Simulation summary

r2SCAN+rVV10 gives Th4OsSe3 (P2/c) a net spin moment of 0.00 Bohr magnetons per atom.